We ran DFT (PBEsol) on F1 Ni1 V1 (R3m) and found that its average volume per atom is 10.8 Å3/atom.
When Cd4 Ni3 (C2/m) is calculated with r2SCAN meta-GGA, the Fermi-level density of states is 0.595 states/eV per atom.
We ran DFT (PBEsol) on Co5 Pd2 (C2/m) and found that its magnetization M is 1.30 μ_B/atom.
We ran DFT (PBEsol) on Br1 F6 Rb2 Te1 (Fm-3m) and found that its formation energy per atom is -2.00 eV/atom.
When Cd1 O10 W4 Zn1 (Amm2) is calculated with DFT (PBEsol), the average volume per atom is 13.7 Å3/atom.
When In2GaPAs2 (Imm2) is calculated with PET-OMat-S (machine-learned potential), the average volume per atom is 26.5 Å3/atom.
We ran HSE06@PBE on B2 Ga3 In1 P6 (P3m1) and found that its computed lowest direct bandgap is 0.887 eV.
We ran PBE0@PBE on Cd1 Mg1 S6 Zn4 (C2) and found that its computed lowest direct bandgap is 3.955 eV.
We ran DFT (PBE) on HfCo6Ge6 (P6/mmm) (-1.6% uniaxial strain along [1-100]) and found that its computed VBM–CBM gap is 0.00 eV.
We ran PET-OMat-S+D3(BJ) (machine-learned potential) on ordered In0.5Ga0.5As (P3m1) and found that its Voigt–Reuss–Hill shear modulus is 29.43 GPa, its Hill Young's modulus EH is 76.01 GPa, its second-order elastic constant C11 is 101.5 GPa, its second-order elastic constant C12 is 47.23 GPa, its second-order elastic constant C13 is 30.09 GPa and its second-order elastic constant C33 is 128.8 GPa.
When Zr3TiO8 (Amm2) (at 12 GPa) is calculated with HSEsol, the computed lowest direct bandgap is 4.489 eV.
When Al1 Ga5 N6 (P31m) (biaxial ε∥ = -0.75%, (0001) plane) is calculated with DFT (PBE), the perpendicular strain ε⊥ along the (0001) normal is 0.344 %.
When a freestanding sheet of Hf2 Se8 Sn1 Zr1 (in-plane εxx = εyy = +0.5%) is calculated with DFT (PBEsol), the average nearest-neighbor distance is 2.671 angstrom, the geometric thickness (center to center of the outermost atoms) is 3.159 angstrom, the shortest center-to-vertex distance in the Zr coordination polyhedron is 2.685 angstrom and the longest Zr–neighbour distance in the first coordination sphere is 2.689 angstrom.
When Al1 B1 In1 N3 (P-3m1) (cell parameters taken from GaAlBN3) is calculated with DFT-LDA, the computed VBM–CBM gap is 0.00 eV.
When Mg1 O6 Sn2 Zn1 (R3) (under an applied pressure of 4 GPa) is calculated with DFT (PBEsol), the lowest zone-center optical phonon frequency (negative if imaginary) is 134.8 1/cm, the average high-frequency dielectric constant is 4.254, the direction-averaged n(0) is 2.062 and the extraordinary minus ordinary refractive index is -0.079.
When Cd1 Ge1 In2 O4 (P-3m1) (cell parameters taken from CdIn2SnO4) is calculated with r2SCAN+rVV10, the Fermi-level density of states is 0.169 states/eV per atom.